intermetallic Ca2Mg3Zn4 [No. 64] by r²SCAN => average Bader charge of Ca 1.31 e, average Bader charge of Mg 1.29 e, average Bader charge of Zn -1.62 e
Rb3Mo2Cl9 (rubidium molybdenum chloride) [No. 194] by r2SCAN+U+rVV10 => average Bader charge of Rb 0.88 e, average Bader charge of Mo 1.70 e, average Bader charge of Cl -0.67 e
intermetallic Ca2In3Sn [No. 25] by r²SCAN => average Bader charge of Ca 1.31 e, average Bader charge of In -0.58 e, average Bader charge of Sn -0.86 e
Sr4BiPI2 [No. 10] by r2SCAN+rVV10 => average Bader charge of Sr 1.44 e, average Bader charge of Bi -1.94 e, average Bader charge of P -2.07 e, average Bader charge of I -0.87 e
intermetallic Ti5Nb [No. 38] by r²SCAN => average Bader charge of Ti 0.27 e, average Bader charge of Nb -1.36 e
C17H19NO3 [No. 4] by r2SCAN+rVV10 => average Bader charge of C 0.17 e, average Bader charge of H 0.11 e, average Bader charge of O -1.20 e, average Bader charge of N -1.32 e
alpha-PbNi(SeO3)2 by r2SCAN+U => average Bader charge of Pb 1.49 e, average Bader charge of Ni 1.41 e, average Bader charge of Se 2.03 e, average Bader charge of O -1.16 e
intermetallic BaPd2PtGa4 [No. 166] by r²SCAN => average Bader charge of Ba 1.22 e, average Bader charge of Pd -0.72 e, average Bader charge of Pt -1.00 e, average Bader charge of Ga 0.30 e
La4SnCBi [No. 63] by r²SCAN => average Bader charge of La 1.43 e, average Bader charge of Sn -2.00 e, average Bader charge of C -1.95 e, average Bader charge of Bi -1.75 e
K3PuCl6 (potassium plutonium chloride) [No. 148] by r2SCAN+U => average Bader charge of K 0.87 e, average Bader charge of Pu 2.07 e, average Bader charge of Cl -0.78 e
Zr2NiSb2 (zirconium nickel antimonide) [No. 194] by r²SCAN => average Bader charge of Zr 1.48 e, average Bader charge of Ni -0.62 e, average Bader charge of Sb -1.17 e
La3NpO4Cl4 [No. 99] by r2SCAN+U => average Bader charge of La 2.13 e, average Bader charge of Np 2.14 e, average Bader charge of O -1.34 e, average Bader charge of Cl -0.79 e
intermetallic HfPd5Pt6 [No. 10] by r²SCAN => average Bader charge of Hf 1.98 e, average Bader charge of Pd 0.02 e, average Bader charge of Pt -0.35 e
GaHCl2 [C2/c] by r2SCAN+rVV10 => average Bader charge of Ga 1.46 e, average Bader charge of H -0.27 e, average Bader charge of Cl -0.60 e
intermetallic Ti2NbFe9 [No. 166] by r²SCAN => average Bader charge of Ti 1.31 e, average Bader charge of Nb 1.11 e, average Bader charge of Fe -0.41 e
intermetallic Pt12ZnSn3 [No. 123] by r²SCAN => average Bader charge of Pt -0.38 e, average Bader charge of Zn 0.79 e, average Bader charge of Sn 1.25 e
intermetallic ScNiGa [No. 12] by r²SCAN => average Bader charge of Sc 1.56 e, average Bader charge of Ni -1.06 e, average Bader charge of Ga -0.51 e
CsYMgSe3 [P21/m] by r2SCAN+rVV10 => average Bader charge of Cs 0.81 e, average Bader charge of Y 1.96 e, average Bader charge of Mg 1.63 e, average Bader charge of Se -1.47 e
Fe3Ge2 [R-3m] by r²SCAN => average Bader charge of Fe 0.17 e, average Bader charge of Ge -0.25 e
Tl3OAt [No. 194] by r2SCAN+rVV10 => average Bader charge of Tl 0.57 e, average Bader charge of O -1.18 e, average Bader charge of At -0.51 e
C9H15NO7 [Cc] by r2SCAN+rVV10 => average Bader charge of C 0.58 e, average Bader charge of H 0.25 e, average Bader charge of O -1.19 e, average Bader charge of N -0.65 e
Ag3BeF5 (silver beryllium fluoride) [No. 140] by r²SCAN => average Bader charge of Ag 0.79 e, average Bader charge of Be 1.78 e, average Bader charge of F -0.83 e
C7H11N3O3 [No. 2] by r2SCAN+rVV10 => average Bader charge of C 0.33 e, average Bader charge of H 0.13 e, average Bader charge of O -0.76 e, average Bader charge of N -0.49 e
CaH2P2O7 [No. 15] by r²SCAN => average Bader charge of Ca 1.69 e, average Bader charge of H 0.67 e, average Bader charge of P 3.88 e, average Bader charge of O -1.54 e
intermetallic Ti4Rh5Ga [No. 123] by r²SCAN => average Bader charge of Ti 1.47 e, average Bader charge of Rh -1.27 e, average Bader charge of Ga 0.44 e
CuZrS3 [P21/m] by r²SCAN => average Bader charge of Cu 0.74 e, average Bader charge of Zr 2.14 e, average Bader charge of S -0.96 e
KTlSc2S4 [P-6m2] by r²SCAN => average Bader charge of K 0.80 e, average Bader charge of Tl 0.62 e, average Bader charge of Sc 1.89 e, average Bader charge of S -1.30 e
intermetallic TaPdAl [No. 107] by r²SCAN => average Bader charge of Ta 0.20 e, average Bader charge of Pd -1.44 e, average Bader charge of Al 1.24 e
KTlBaF6 (potassium thallium barium fluoride) [No. 163] by r²SCAN => average Bader charge of K 0.90 e, average Bader charge of Tl 1.93 e, average Bader charge of Ba 1.76 e, average Bader charge of F -0.76 e
intermetallic Ni2Pd3Pt3 [No. 71] by r²SCAN => average Bader charge of Ni 0.43 e, average Bader charge of Pd 0.02 e, average Bader charge of Pt -0.30 e
intermetallic PdCu2Ga2 [No. 12] by r²SCAN => average Bader charge of Pd -0.59 e, average Bader charge of Cu -0.04 e, average Bader charge of Ga 0.33 e
Ca2Te3O8 [No. 2] by r²SCAN => average Bader charge of Ca 1.65 e, average Bader charge of Te 2.31 e, average Bader charge of O -1.28 e